First-principles data

crystal & space group & functional & remark & calculated binding energy of the exciton that the optical gap counts [eV] \\
\hline
Ba2YGaTe5 & Cmc21 & the Wannier-Mott model (on r2SCAN's masses and permittivity) & by the Wannier-Mott model & 0.04 \\
perovskite CaPbO3 & - & the Wannier-Mott model (on r2SCAN's masses and permittivity) & by the Wannier-Mott model & 0.15 \\
Ag2GaAlS4 & I-4 & the Wannier-Mott model (on r2SCAN's masses and permittivity) & by the Wannier-Mott model & 0.07 \\
MgAl2Te4 & I-4 & the Wannier-Mott model (on r2SCAN's masses and permittivity) & by the Wannier-Mott model & 0.09 \\
ZnInGaS4 & I-4 & the Wannier-Mott model (on r2SCAN's masses and permittivity) & by the Wannier-Mott model & 0.07 \\
Na2Cd2ZrO5 & P-1 & the Wannier-Mott model (on r2SCAN's masses and permittivity) & by the Wannier-Mott model & 0.29 \\
Na5Cd2InZr2O10 & C2 & the Wannier-Mott model (on r2SCAN's masses and permittivity) & by the Wannier-Mott model & 0.37 \\
Li2InGaSe4 & I-4 & the Wannier-Mott model (on r2SCAN's masses and permittivity) & by the Wannier-Mott model & 0.08 \\
Zn2GeS4 & I-4 & the Wannier-Mott model (on r2SCAN's masses and permittivity) & by the Wannier-Mott model & 0.07 \\
ZnGa2Se4 & P2_1/m & the Wannier-Mott model (on r2SCAN's masses and permittivity) & by the Wannier-Mott model & 0.07 \\